Simulation summary

HSE06 on HSE06+D3(BJ) geometries run on a-HfO2/1L-WSe2 heterostructure, Se atom (bonded to 3 W at 2.51 to 2.52 Å; 3.1 Å from the defect's centre; 1.6 Å into the monolayer WSe2 from the interface) at an O dangling bond (backed by two Hf) with F in place of the O (charge 0; 1.4 Å into the amorphous HfO2 from the interface) in a stack (remark: one small model of the interface) finished: ground-state intrinsic atomic orbital (IAO) charge on the selenium atom = -0.12 e